Calculated properties

r2SCAN run on hafnium niobium boride (Hf₂NbB₂) [P4/mbm] finished: shear modulus of elasticity = 122 GPa, Young's modulus = 302 GPa, Poisson's ratio = 0.23, crystal density = 11.3 g/cc, bulk modulus = 189 GPa, universal anisotropy index A^U = 0.06
r2SCAN+rVV10 run on Ba(OH)I·4H2O [P-1] finished: C44 = 5.7 GPa, C55 = 16.1 GPa, C66 = 6.9 GPa, C14 = 0.5 GPa, C15 = -6.7 GPa, C16 = -2.1 GPa
r2SCAN run on nickel germanide (NiGe) [P6₃/mmc] finished: modulus of the germanium nuclear quadrupole coupling e²Qq/h = 24.3 MHz, highest-frequency Ge NQR line = 4.05 MHz
r2SCAN+rVV10 run on YSbAs2 [Pm] finished: electric field gradient (EFG) Vzz at yttrium nuclei = 1.78 ×10²¹ V/m², Y-site field-gradient asymmetry parameter = 0.29, electric field gradient (EFG) Vzz at antimony nuclei = -8.22 ×10²¹ V/m², Sb-site field-gradient asymmetry parameter = 0.24, modulus of the antimony nuclear quadrupole coupling e²Qq/h = 108 MHz, highest-frequency Sb NQR line = 32.0 MHz
r2SCAN+rVV10 run on AgAlTeS [Cc] finished: barycentre of the filled part of the Te 5p band referenced to the valence band edge Ev = -2.33 eV, 3p orbital population per S atom (occupied states) = 4.8, barycentre of the filled part of the S 3p band referenced to the valence band edge Ev = -3.66 eV
r2SCAN+rVV10 run on Cs2AgHgBr5 [Cmc21] finished: 4p orbital population per Br atom (occupied states) = 5.6, barycentre of the filled part of the Br 4p band referenced to the valence band edge Ev = -1.65 eV
r2SCAN+U run on Sr3NiInO6 [C2/c] finished: pressure derivative of the band gap = 0.6 meV/GPa, calculated slope of Eg versus the natural logarithm of volume = -0.07 eV, calculated direct-gap volume deformation potential aV = -0.10 eV, volume dependence of the magnetic moment, ∂ln m/∂ln V = 0.88, bulk modulus = 118 GPa
r2SCAN run on Y-Mg-Bi compound Y₄Mg₃Bi [R-3m] finished: Y 4d projected DOS at the Fermi level (states/eV per Y atom) = 1.06, Bi 6s projected DOS at the Fermi level (states/eV per Bi atom) = 0.049, Bi 6p projected DOS at the Fermi level (states/eV per Bi atom) = 0.14
r2SCAN+rVV10 run on TlSnCl3 [R-3] finished: effective mass of holes in the a–b plane = 1.8 m_0, c-axis hole effective mass = 8.4 m_0
r2SCAN+rVV10 run on Ba12Pt5As [C2/m] finished: bare plasma frequency ωpl = 1.50 eV, Fermi-surface rms average of vF = 2.42 ×10⁵ m/s, bulk resistivity × electron mean free path = 59.0 ×10⁻¹⁶ Ω m², minimum plasma frequency = 1.28 eV, ωp,max = 1.60 eV, ρ0λ along the best axis = 54.6 ×10⁻¹⁶ Ω m²
r2SCAN run on YAgGe₂S₆ [C2/c] finished: mh at 18° to [100] = 1.3 m_0, m*h,b = 3.2 m_0, valence-band hole effective mass at an angle of 18° to the reciprocal axis c* = 3.5 m_0
r2SCAN run on NbW5 [Cmmm] finished: Nb 4d projected DOS at the Fermi level (states/eV per Nb atom) = 0.36, W 5d projected DOS at the Fermi level (states/eV per W atom) = 0.29
r2SCAN+rVV10 run on hafnium zirconium selenide (Hf₂ZrSe₆) [C2/m] finished: energy above the convex hull = 9 meV/atom, cohesive energy (E_coh) = 5.50 eV per atom, crystal density = 6.54 g/cc, spin-orbit-corrected formation energy per atom = -1.543 eV per atom
r2SCAN+rVV10 run on cesium rubidium neptunium sulfide (CsRbNpS₃) [C2/c], 237Np Mössbauer effect finished: Np isomer shift relative to NpAl₂ = -8 mm/s
r2SCAN run on Pt-Zn-Al compound Pt₂ZnAl₃ [Pmc2₁] finished: interband ε2 at 0.5 eV = 26, interband ε2 at 0.75 eV = 20, interband ε2 at 1 eV = 22, interband ε2 at 1.25 eV = 19, interband ε2 at 1.5 eV = 17, interband ε2 at 2 eV = 15
r2SCAN+rVV10 run on uranium tin sulfide (USn₂S₅) [C2/c], 119Sn Mössbauer effect finished: Sn Mössbauer shift δ (w.r.t. CaSnO₃ or SnO₂) = 3.57 mm/s, Sn quadrupole splitting = 0.22 mm/s, electric field gradient (EFG) Vzz at tin nuclei = 2.30 ×10²¹ V/m², Sn-site field-gradient asymmetry parameter = 0.99